First-principles data

Crystal & System & Functional & Remark & Bader atomic charge of the C atom taking part in the reaction, at the transition state [e] & Bader atomic charge of the H atom taking part in the reaction, at the transition state [e] \\
\hline
bare W(110) & reaction Ru(dmpd)2 → C14H21Ru* + H* (by C-H scission; Ru(dmpd)2 = bis(2,4-dimethylpentadienyl)ruthenium), 1.13 nm² cell & r2SCAN+rVV10 & crowded by its periodic images & -0.68 & -0.12 \\
clean Ru(0001) & reaction Ru(EtCp)2 → C14H17Ru* + H* (by C-H scission; Ru(EtCp)2 = bis(ethylcyclopentadienyl)ruthenium) at a full inhibitor layer of butanoic acid (bound by nPrCOOH → C4H7O2* + ½ H2; 6.3 per nm²), less one molecule per cell,, 1.57 nm² cell & r2SCAN+rVV10 & an unconfirmed saddle; the inhibitors move aside, over an unknown barrier & -0.18 & -0.07 \\
clean Cu(111) & reaction Mo(NtBu)2(NMe2)2 → C12H29MoN4* + H* (by C-H scission; Mo(NtBu)2(NMe2)2 = bis(tert-butylimido)bis(dimethylamido)molybdenum), 1.48 nm² cell & r2SCAN+rVV10 & - & 0.43 & -0.22 \\
clean Mo(110) & reaction Ru(EtCp)2 → C14H17Ru* + H* (by C-H scission; Ru(EtCp)2 = bis(ethylcyclopentadienyl)ruthenium) at a full inhibitor layer of 3-hexyne (bound by hexyne → C6H9* + ½ H2; 3.3 per nm²), 1.54 nm² cell & r2SCAN+rVV10 & an unconfirmed saddle; the inhibitors move aside, over an unknown barrier & -0.27 & -0.21 \\